Computed values

We ran PBE0 on F incorporated on the O sublattice (F(O)) (site 5 of 5) in orthorhombic Pb2HfTiO6 in Pmm2 (8.33% F doping) and found that its calculated largest Eg near the Fermi energy is 3.036 eV and its calculated energy of the lowest unoccupied state relative to the highest occupied state is 0.000 eV.